Calculated properties

LaPd2Sb2 (space group P4/nmm), (100) facet, film thickness 9.4 Å by PBE => surface energy σ 0.71 J/m²
InGaO3 (space group R3c) by PBEsol => calculated largest energy gap near the Fermi level 1.674 eV, calculated highest occupied to lowest unoccupied eigenvalue gap 1.674 eV; vs lab value: InGaO3 (β-Ga2O3 type, C2/m): band gap 3.3 eV (approximate)
AlN, sheet by PBE => average nearest-neighbor distance 1.805 Å, height difference Δz between the highest and lowest atoms 0.000 Å, avg. distance from Al to its 3 NNs 1.805 Å
Ge3Si11 (space group Cm), neutral Ge vacancy (site 3 of 3), 56-atom cell by LAK => total spin magnetic moment of the cell 0.000 μB, largest atomic spin magnetic moment 0.000 μB
ordered GaP0.25As0.75 (space group Cm), (010) facet, film thickness 10.1 Å by PBE => average nearest-neighbor distance 2.421 Å, separation of the film's two opposite outermost atomic planes 8.614 Å, minimum interatomic distance 2.347 Å
Ti3Se4 (space group P6_3/m) by LDA => DOS within ~0.4 eV of EF 0.620 states/eV per atom
TiSi (space group Cmmm) by r2SCAN => DOS within ~0.2 eV of EF 0.548 states/eV per atom
1T-PtSSe, 2D slab, number of layers: 3 by PBE+D3(BJ) (remark: doubtful) => workfunction 4.33 eV
NbMoCr2N2 (space group P4mm) by PET-OMat-S (machine-learned potential) => elastic stiffness c44 106.2 GPa, Poisson's ratio νH in the Hill approximation 0.295, polycrystalline longitudinal sound velocity 7.673 km/s, transverse wave speed cT in a polycrystalline solid 4.135 km/s, elastic-constant Debye temperature TD 618.1 K
ScAgO2 (space group P63/mmc), Mg substituting for Ag, 12.5% Mg by PBE => unit-cell parameter a 3.233 Å, c-axis length 12.46 Å, ⟨d⟩ from the doped site to its 2 NNs 1.987 Å, relative change in volume per atom -0.168 %
wolframite InTaO4 (space group P2/c), (010) facet, film thickness 17.4 Å by r2SCAN => ionisation energy 7.31 eV
D023 ZrAl3 (space group I4/mmm) by SCAN => DOS within ~0.4 eV of EF 0.254 states/eV per atom
MnS (space group R-3m) by PBEsol => largest atomic spin magnetic moment 4.039 μB; vs lab value: MnS (α, Fm-3m): ordered moment 5 μB (for Mn, low temperature, neutron diffraction)
alpha-PbO (space group P4/nmm), 2D slab, number of layers: 3 by HSE06@PBE => ionisation energy 4.88 eV
AlGaH6 (space group Imma) by PET-OMAD-S (machine-learned potential) => bulk modulus 29 GPa
sinoite (Si2N2O), neutral silicon self-interstitial, pure-element reservoirs, 40-atom supercell by PBEsol => formation energy E_f 5.12 eV
Mn2NiAu (space group P4/mmm), (110) facet, film thickness 8.3 Å by LDA => workfunction 4.60 eV
NbZrN2 (space group P-6m2), (11-20) surface, 9.1 Å film by r2SCAN => DOS within ~0.2 eV of EF 0.493 states/eV per atom
ordered W0.75Mo0.25Te2 (space group Pmm2), bromine-on-tellurium substitution (site 3 of 4), 1 of 16 replaced by r2SCAN+D3(BJ) => calculated highest occupied to lowest unoccupied eigenvalue gap 0.000 eV
Zn4ZrP2As2 (space group P4/mmm), neutral zinc-on-zirconium antisite defect, 36-atom supercell by PBE (remark: doubtful: the average over energy may be far from the value at the Fermi level itself, and can even change the other way) => DOS within ~0.4 eV of EF 0.202 states/eV per atom
ZnGeN2 (space group P3m1), Sb substituting for Ge, 1 in 9 by r2SCAN => unit-cell parameter a 3.214 Å, c-axis length 5.294 Å, ⟨d⟩ from the doped site to its 4 NNs 2.134 Å, relative change in volume per atom 2.615 %
TiMoSe4 (space group P-6m2), neutral Ti vacancy, 24-atom cell, from the pure elements by optB88-vdW (remark: doubtful: it includes the strain energy of another functional's geometry) => formation energy E_f 4.36 eV
w-BN, (11-20) facet, film thickness 3.8 Å by GLLB-SC => calculated energy band gap 4.50 eV; vs lab value: bulk BN (hexagonal, P63/mmc): band gap 5.95 eV (single crystal, direct, estimated from experiment)
Lu2Sc3N5 (space group Immm) by PET-OMAD-S+D3(BJ) (machine-learned potential) => volume 11.5 Å^3/atom
Zn3SeTe2 (space group Cmc2_1) by HSE06@PBE => calculated largest energy gap near the Fermi level 1.768 eV, calculated highest occupied to lowest unoccupied eigenvalue gap 1.768 eV
InTaO2S2 (space group Cmmm) by SevenNet-l3i5 (machine-learned potential) => wavenumber of the lowest-lying optical phonon at the Brillouin zone centre (negative if imaginary) 44.52 1/cm
Mg3Zn4O7 (space group R3m), neutral vacancy on the zinc sublattice (site 2 of 4), 42-atom supercell by vdW-DF-cx => calculated largest energy gap near the Fermi level 1.416 eV, calculated highest occupied to lowest unoccupied eigenvalue gap 0.000 eV
Zr2As3Se (space group P4mm), sulfur-on-selenium substitution, 1 of 4 replaced by r2SCAN+rVV10 (remark: doubtful: it includes the strain energy of another functional's geometry) => energy of substitution -0.34 eV
NbW3S4Se4 (space group Cm) by rev-vdW-DF2 => DOS within ~0.4 eV of EF 0.366 states/eV per atom
CoGe (space group Pm-3m), (110) facet, film thickness 8.2 Å by AM05 => DOS within ~0.2 eV of EF 0.875 states/eV per atom, spin polarization P close to the Fermi level 3.18 %, largest atomic spin magnetic moment 0.219 μB
ordered LiGaSe1.5S0.5 (space group Cm), (010) facet, film thickness 5.9 Å by PBEsol => calculated energy band gap 1.53 eV
GdYAl2O6 (space group R32) by MACE-MPA-0 (machine-learned potential) => isotropic shear modulus μ (Hill approximation) 104.3 GPa, modulus of elasticity (Hill average) 265.0 GPa, highest Γ-point phonon frequency of the simulation cell 744.8 1/cm, ΔE_mix vs. R-3c YAlO3 and R-3c GdAlO3 0.047 meV per atom